Computed values

We ran HSE06+D3 on OCl2 in I41/amd (at 2 GPa) and found that its electron effective mass m* is 1.14 mₑ.